Computed values

[LDA] Mg2ZnNiO4 [Cmmm] (remark: not the ground state; doubtful: it includes the strain energy of another functional's geometry): enthalpy of mixing ΔH_mix from the Cmmm end members Mg3NiO4 and Zn3NiO4 = -20.13 meV/atom